At the scalar-relativistic PBE0 level, the Fe + Ag system (two neutral atoms in free space) (lowest electronic state found, classical scattering by the repulsive part of the potential, by centre-of-mass energy) (remark: not checked against measurements) shows a transport cross section at 100 eV of 4.10 Å², a transport cross section at 300 eV of 2.52 Å², a transport cross section at 1000 eV of 1.39 Å² and a transport cross section at 3000 eV of 0.754 Å².
At the scalar-relativistic CCSD(T) level, the H + Al system (two neutral atoms in free space) (lowest electronic state found, classical scattering by the repulsive part of the potential, by centre-of-mass energy) (remark: not checked against measurements) shows a transport cross section at 100 eV of 0.642 Å², a transport cross section at 300 eV of 0.226 Å² and a transport cross section at 1000 eV of 0.0631 Å².
According to scalar-relativistic PBE0, an isolated pair of neutral B and Nb atoms (lowest electronic state found, classical scattering by the repulsive part of the potential, by centre-of-mass energy) (remark: not checked against measurements) has a transport cross section at 100 eV of 2.35 Å², a transport cross section at 300 eV of 1.34 Å², a transport cross section at 1000 eV of 0.605 Å² and a transport cross section at 3000 eV of 0.256 Å².
According to scalar-relativistic Hartree-Fock, the O + Y system (two neutral atoms in free space) (lowest electronic state found, classical scattering by the repulsive part of the potential, by centre-of-mass energy) (remark: not checked against measurements) has a transport cross section at 100 eV of 2.61 Å², a transport cross section at 300 eV of 1.61 Å², a transport cross section at 1000 eV of 0.783 Å² and a transport cross section at 3000 eV of 0.347 Å².
At the scalar-relativistic PBE0 level, an isolated pair of neutral Al and Hg atoms (lowest electronic state found, classical scattering by the repulsive part of the potential, by centre-of-mass energy) (remark: not checked against measurements) shows a transport cross section at 100 eV of 4.09 Å², a transport cross section at 300 eV of 2.52 Å², a transport cross section at 1000 eV of 1.30 Å² and a transport cross section at 3000 eV of 0.652 Å².
According to scalar-relativistic LDA, the N + Ru system (two neutral atoms in free space) (lowest electronic state found, classical scattering by the repulsive part of the potential, by centre-of-mass energy) (remark: not checked against measurements) has a transport cross section at 100 eV of 2.31 Å², a transport cross section at 300 eV of 1.48 Å², a transport cross section at 1000 eV of 0.749 Å² and a transport cross section at 3000 eV of 0.335 Å².
At the scalar-relativistic Hartree-Fock level, the Cl + Zn system (two neutral atoms in free space) (lowest electronic state found, classical scattering by the repulsive part of the potential, by centre-of-mass energy) (remark: not checked against measurements) shows a transport cross section at 100 eV of 3.23 Å², a transport cross section at 300 eV of 1.88 Å², a transport cross section at 1000 eV of 0.987 Å² and a transport cross section at 3000 eV of 0.471 Å².
At the scalar-relativistic r2SCAN level, an isolated pair of neutral Li and Si atoms (lowest electronic state found, classical scattering by the repulsive part of the potential, by centre-of-mass energy) (remark: not checked against measurements) shows a transport cross section at 100 eV of 1.36 Å², a transport cross section at 300 eV of 0.650 Å², a transport cross section at 1000 eV of 0.219 Å² and a transport cross section at 3000 eV of 0.0659 Å².